DFT results

formula  space group  system  expt.  theory  remark  result
Au$_{3}$Sr$_{2}$Si  Pmm2  -  -  HSE06  -  cell volume per atom 25 Å³/atom
ordered InGaS$_{2.5}$Se$_{0.5}$  C2  -4.5% [100] uniaxial strain  -  SCAN0  -  calculated minimum direct band gap 2.080 eV
ScSi2TaO8  I-4m2  -  -  PBEsol  -  hole effective mass m$_{h}$* harmonically averaged over directions 2.494 m_e; shear modulus (VRH average) 110.0 GPa; Young's modulus E in the Hill approximation 284.7 GPa; elastic constant C$_{11}$ 420.4 GPa; elastic constant C$_{12}$ 79.07 GPa
FeCoScGe$_{2}$  I$\bar{4}$m2  under biaxial strain of -2.25% in the (001) plane, other dimensions fixed  -  r²SCAN  -  near-Fermi-level density of states (DOS, window half-width ≈ 0.2 eV) 0.546 states/eV per atom; energy difference ΔE with respect to the unstrained lattice 16.79 meV/atom; average in-plane stress (tensile positive) -8.476 GPa
Sc$_{2}$SSe$_{2}$  Immm  +1.5% (001) biaxial strain  -  r²SCAN  -  energy difference ΔE with respect to the unstrained lattice 4.824 meV/atom; average in-plane stress (tensile positive) 2.264 GPa
AlZr$_{2}$  I4/mcm  cell parameters taken from Zr$_{2}$Si  unstrained AlZr2 (phase not stated): resistivity = 80 μΩ cm (293 K)  r²SCAN  -  ρ(300 K) 38 μΩ·cm
MgCd4Se5  I-4  -  -  r²SCAN+SOC  -  formation enthalpy -0.9 eV atom⁻¹
AgMgCa$_{2}$  Cmmm  -  -  LDA  -  near-Fermi-level density of states (DOS, window half-width ≈ 0.4 eV) 0.742 states/eV per atom
Ba$_{2}$O$_{2}$Te  C2/m  -  -  PBEsol  -  bulk modulus B$_{0}$ 47 GPa
K$_{2}$CsBr$_{3}$  Immm  -  -  LDA  doubtful: it includes the strain energy of another functional's geometry  formation enthalpy -2.0 eV atom⁻¹
RuP  Pnma  -  -  r²SCAN+rVV10  -  cell volume per atom 13 Å³/atom
W2TaB2  P4/mbm  -  -  HSE06  -  cell volume per atom 12 Å³/atom